Calculated properties

## Ge3 Ni4 O12 Ti1 [R3̄]
r²SCAN results
mass per unit volume: 5.93 g/cm3
formation energy with respect to competing phases: 42 meV atom⁻¹
cohesive energy per atom: 5.23 eV/atom

## Au1 Bi2 Pt2 Te4 [P3̄m1]
r²SCAN+D4 results
mass per unit volume: 10.84 g/cm3
formation energy with respect to competing phases: 46 meV atom⁻¹
total density of states (TDOS) at E_F: 0.36 per eV per atom

## Na2 O3 S1 [P3̄]
r²SCAN results
mass per unit volume: 2.69 g/cm3
formation energy with respect to competing phases: 69 meV atom⁻¹
cohesive energy per atom: 4.08 eV/atom
lab value: density = 2.633 g/cm³ (given as specific gravity), cohesive energy = 2364 kJ/mol (enthalpy of atomisation at 298.15 K)

## Ag2 Cu2 O6 Te1 [C2/m]
r²SCAN results
mass per unit volume: 6.24 g/cm3
formation energy with respect to competing phases: 11 meV atom⁻¹
cohesive energy per atom: 3.70 eV/atom

## Hf7 O16 Pd1 [P1]
r²SCAN results
mass per unit volume: 9.98 g/cm3
formation energy with respect to competing phases: 57 meV atom⁻¹
cohesive energy per atom: 7.25 eV/atom

## Bi5 Er8 Pb3 Te24 [Cm]
r²SCAN+rVV10 results
mass per unit volume: 7.38 g/cm3
formation energy with respect to competing phases: 67 meV atom⁻¹
total density of states (TDOS) at E_F: 0.34 per eV per atom

## B5 C2 N3 Na2 [C2]
r²SCAN results
mass per unit volume: 2.10 g/cm3
formation energy with respect to competing phases: -1 meV atom⁻¹
cohesive energy per atom: 6.02 eV/atom

## Bi2MgTe4 [C2/m]
r²SCAN+rVV10 results
mass per unit volume: 6.85 g/cm3
formation energy with respect to competing phases: 24 meV atom⁻¹
cohesive energy per atom: 2.88 eV/atom

## Cu5O4(O2) [P-1]
r²SCAN+U+rVV10 results
mass per unit volume: 6.41 g/cm3
formation energy with respect to competing phases: 103 meV atom⁻¹

## Fe2 P2 Th1 [Pnma]
r²SCAN+rVV10 results
mass per unit volume: 9.30 g/cm3
formation energy with respect to competing phases: 65 meV atom⁻¹
cohesive energy per atom: 5.51 eV/atom

## B2 Be1 O6 Sn1 [R3̄]
r²SCAN results
mass per unit volume: 4.81 g/cm3
formation energy with respect to competing phases: 163 meV atom⁻¹
cohesive energy per atom: 5.94 eV/atom

## C1 Fe2 Ga2 Pa1 [P4/mmm]
r²SCAN results
mass per unit volume: 9.68 g/cm3
formation energy with respect to competing phases: 67 meV atom⁻¹
cohesive energy per atom: 5.03 eV/atom
total density of states (TDOS) at E_F: 0.52 per eV per atom

## Gd4 O23 Y12 [P1]
r²SCAN results
mass per unit volume: 5.65 g/cm3
formation energy with respect to competing phases: 23 meV atom⁻¹
cohesive energy per atom: 7.11 eV/atom

## Nb1 Si1 [Cmcm]
r²SCAN results
mass per unit volume: 6.55 g/cm3
formation energy with respect to competing phases: 41 meV atom⁻¹
cohesive energy per atom: 6.16 eV/atom
total density of states (TDOS) at E_F: 0.51 per eV per atom

## Gd2 Na1 Os5 Si5 [P4/nmm]
r²SCAN results
mass per unit volume: 10.46 g/cm3
formation energy with respect to competing phases: 15 meV atom⁻¹
cohesive energy per atom: 6.25 eV/atom
total density of states (TDOS) at E_F: 0.39 per eV per atom

## Hf1 O1 S1 [P4/nmm]
r²SCAN results
mass per unit volume: 9.30 g/cm3
formation energy with respect to competing phases: 56 meV atom⁻¹
cohesive energy per atom: 6.80 eV/atom